With r2SCAN with HSE06 band edges, we obtain for a CrB contact to Ga₂AsSb (001) (remark: this method failed its lab check) a Schottky barrier height for electrons of 0.28 eV and a Schottky barrier height for holes of 0.13 eV.
With r2SCAN with HSE06 band edges, we obtain for a Sm contact to CdSe (0001̄) (remark: this method failed a lab check: a barrier's change between two contacts on one III–V crystal; this method failed a lab check: a barrier's change between two nitrides or other such compounds on Si or Ge; 4f levels left out) a Schottky barrier height for electrons of -0.59 eV and a Schottky barrier height for holes of 2.01 eV.
With r2SCAN with HSE06 band edges, we obtain for Zr3In on 3C-SiC(110) (remark: this method failed its lab check) a Schottky barrier height for electrons of 0.57 eV and a Schottky barrier height for holes of 1.65 eV.
With r2SCAN+rVV10 with HSE06 band edges, we obtain for Ni₂In₃ (101̄0) on Rb₂Te (111) (remark: this method failed a lab check: a barrier's change between two metals on one substrate) a Schottky barrier height for electrons of 0.81 eV and a Schottky barrier height for holes of 1.71 eV.
Calculations on Cmcm Fe3Al2Si4(010) on P21/c As2S3(010) with r2SCAN+rVV10 with HSE06 band edges (remark: this method failed a lab check: a barrier's change between two metals on one substrate) yield a Schottky barrier height for electrons of 0.77 eV and a Schottky barrier height for holes of 1.94 eV.
With r2SCAN+rVV10 with HSE06 band edges, we obtain for BaPd (010) on SrIn₂O₄ (001) (remark: this method failed a lab check: a barrier's change between two metals on one substrate) a Schottky barrier height for electrons of -0.08 eV and a Schottky barrier height for holes of 3.57 eV.
Calculations on Pd (100) on BaAgP (101̄0) with r2SCAN+rVV10 with HSE06 band edges (remark: this method failed a lab check: a barrier's change between two metals on one substrate) yield a Schottky barrier height for electrons of 0.60 eV and a Schottky barrier height for holes of 0.14 eV.
Calculations on TaPt2 on ZnSe(001) with r2SCAN with HSE06 band edges (remark: this method failed its lab check) yield a Schottky barrier height for electrons of 0.83 eV and a Schottky barrier height for holes of 1.46 eV.
Calculations on a Ti₃Ir contact to InAlAs₂ (110) with r2SCAN with HSE06 band edges (remark: this method failed its lab check) yield a Schottky barrier height for electrons of 0.35 eV and a Schottky barrier height for holes of 1.01 eV.
Calculations on Fm-3m LaSe(100) on R3m InGaZnO4(11-20) with r2SCAN+rVV10 with HSE06 band edges (remark: this method failed a lab check: a barrier's change between two metals on one substrate) yield a Schottky barrier height for electrons of -0.46 eV and a Schottky barrier height for holes of 3.45 eV.
With r2SCAN+rVV10 with HSE06 band edges, we obtain for Ti (0001) on InGaAs₂ (100) [zincblende (110)] (remark: this method failed a lab check: a barrier's change between two metals on one substrate) a Schottky barrier height for electrons of -0.23 eV and a Schottky barrier height for holes of 0.79 eV.
Calculations on the Fe (110)/InSe monolayer contact with r2SCAN+rVV10 with HSE06 band edges (remark: the sheet didn't stay whole; this method failed a lab check: a barrier's change between two contacts, against spectra) yield a Schottky barrier height for electrons of 0.632 eV and a Schottky barrier height for holes of 1.78 eV.
With r2SCAN+rVV10 with HSE06 band edges, we obtain for monoclinic MoO₂ (100) on ZnAl₂O₄ (111) (remark: this method failed a lab check: a barrier's change between two metals on one substrate) a Schottky barrier height for electrons of 4.04 eV and a Schottky barrier height for holes of 2.00 eV.
Calculations on Pmmn RuB2(001) on I-42d CdSnAs2(110) with r2SCAN+rVV10 with HSE06 band edges (remark: this method failed a lab check: a barrier's change between two metals on one substrate) yield a Schottky barrier height for electrons of -0.10 eV and a Schottky barrier height for holes of 0.29 eV.
With r2SCAN with HSE06 band edges, we obtain for Nb6C5 on 4H-SiC(0001) (remark: this method failed its lab check) a Schottky barrier height for electrons of 0.48 eV and a Schottky barrier height for holes of 2.65 eV.
With r2SCAN+rVV10 with HSE06 band edges, we obtain for P41212 Ti5Si4(100) on Cmcm BaZnOS(110) (remark: this method failed a lab check: a barrier's change between two metals on one substrate) a Schottky barrier height for electrons of 1.14 eV and a Schottky barrier height for holes of 2.24 eV.